DFT results

WC predicts that RhSn₂ [Fm-3m] has a D(E) averaged from about 0.2 eV below to about 0.2 eV above EF of 0.394 states/eV per atom and an average band velocity magnitude at EF of 8.293 10⁵ m/s.